gaseous GaHCl⁺, singlet, cation of: chlorohydridogallium / ωB97X-D3(BJ) / harmonic frequency 1 of 4 (lowest to highest) 473 cm^-1 / harmonic frequency 2 of 4 (lowest to highest) 474 cm^-1 / harmonic frequency 3 of 4 (lowest to highest) 536 cm^-1 / harmonic frequency 4 of 4 (lowest to highest) 2197 cm^-1
As4 Mo5 [I4/m], crystal structure from r2SCAN / PBEsol + Boltzmann transport with a constant mean free path (remark: the same calculation in r2SCAN missed its lab check; so anisotropic that a polycrystal's value can lie far from the mean) / apparent carrier conc. n_Hall at 295 K (from magnitude of avg. RH) 13.3 ×10²² cm⁻³ / μ_Hall/ℓ (T = 295 K, MFP ℓ in nm) 0.253 cm2/V·s